Calculations on a neutral Ga interstitial in MnGa4 in Im-3m (30-atom cell, Mn-rich) with GGA-PBE yield an E_form of 1.69 eV.

With revPBE, we obtain for a neutral Li interstitial in KNaBr2F8 in I422 (24-atom cell, from the pure elements) (remark: doubtful: it includes the strain energy of another functional's geometry) an E_form of -2.34 eV.

Calculations on a neutral Ga-on-Se antisite (site 2 of 2) in Ga2SeS in P3m1 (32-atom cell, from the pure elements) with PBE+D3 (remark: doubtful: it includes the strain energy of another functional's geometry) yield an E_form of 3.09 eV.

With r²SCAN, we obtain for a neutral N vacancy (next to 2 Al, 2 In and 2 Sc) in monoclinic Al2InN5Sc2 in Cm (30-atom cell, from the pure elements) (remark: doubtful: it includes the strain energy of another functional's geometry) an E_form of 3.38 eV.

Calculations on neutral C at an interstitial site in bcc lithium metal (54-atom cell, from the pure elements) with DFT-LDA (remark: doubtful: it includes the strain energy of another functional's geometry) yield an E_form of 1.72 eV.

Calculations on neutral O at an interstitial site in monoclinic KFeCl4 (potassium tetrachloroferrate(III)) in P2_1/c (24-atom cell, from the pure elements) with r²SCAN yield an E_form of 0.65 eV.

With GGA-PBE, we obtain for a neutral Ni vacancy in tetragonal CoFeNi in I4mm (27-atom cell, from the pure elements) an E_form of 1.90 eV.

With MACE-MPA-0 (machine-learned potential), we obtain for a neutral Cs vacancy (8-fold site) in Cs3NbO8 in I-42m (48-atom cell, from the pure elements) an E_form of 2.78 eV.